DFT results

Crystal & Space group & Case & Functional & Remark & γ$_{surf}$ [J/m^2] \\
\hline
Nb$_{4}$Ge$_{3}$ (611) surface & I$\bar{4}$3d & - & PBEsol & - & 1.96 \\
ordered ZrGe$_{0.75}$Si$_{1.25}$ (114) surface & I$\bar{4}$m2 & - & r2SCAN & - & 1.50 \\
ordered TiTa$_{0.5}$Nb$_{0.5}$C$_{2}$ (121) surface & P2/c & - & r2SCAN & - & 1.67 \\
ZnBe$_{4}$Se$_{5}$ (100) surface & P2$_{1}$ & - & r2SCAN+rVV10 & - & 0.69 \\
Mg$_{4}$Cd$_{3}$Se$_{2}$S$_{5}$ (001) surface & I$\bar{4}$m2 & - & r2SCAN & - & 0.51 \\
CdBe$_{4}$Te$_{5}$ (010) surface & Imm2 & - & r2SCAN+rVV10 & - & 0.51 \\
Ca$_{3}$Ga$_{2}$Te$_{2}$O$_{12}$ (100) surface & I4$_{1}$/acd & - & r2SCAN & - & 0.95 \\
V3Mo2Re4N8 & P31m & (0001) surface & r2SCAN & - & 2.46 \\
Co$_{2}$PtGe$_{4}$As$_{2}$ (20$\bar{1}$) surface & P2$_{1}$/c & - & r2SCAN & - & 1.17 \\
CdInO$_{2}$ (01$\bar{1}$2) surface & R$\bar{3}$m & - & r2SCAN & perhaps lowered by a distortion & 0.05 \\
Sr4Sn12GeO15 & P3 & (11-20) surface & r2SCAN & - & 0.31 \\
NbPS & Immm & (011) surface & r2SCAN+rVV10 & - & 0.67 \\
LiCuO (001) surface & I4/mmm & - & PBEsol & - & 0.52 \\
RuCo2SmB2 & #65 & (111) facet & r2SCAN & - & 2.10 \\
Ni$_{3}$Ga$_{2}$Al (10$\bar{6}$) surface & P1 & no spin & r2SCAN & - & 1.79 \\
Ba$_{4}$RhPd$_{3}$ (01$\bar{1}$1) surface & P$\bar{3}$m1 & - & r2SCAN & - & 0.64 \\
Y2OsRh & Fm-3m & (110) surface & r2SCAN & - & 1.71 \\
Tl$_{3}$CdICl$_{4}$ (10$\bar{1}$) surface & C2/m & - & r2SCAN+rVV10 & - & 0.23 \\
SrPbS2 & R-3m & (0001) surface & r2SCAN+rVV10 & - & 0.52 \\
NiAl$_{5}$O$_{9}$ (100) surface & Cc & - & r2SCAN+U & - & 1.73 \\
Ag2GaO4 & I41/amd & (105) surface & r2SCAN & - & 0.68 \\
Mg2Ta2Mo3Si2N10 & P3m1 & (0001) surface & r2SCAN & - & 0.07 \\
Cs2AuN3 & P4/mbm & (112) surface & r2SCAN+rVV10 & - & 0.26 \\
HoErHfB$_{6}$ (10$\bar{1}$3) surface & P6mm & - & r2SCAN+rVV10 & - & 2.59 \\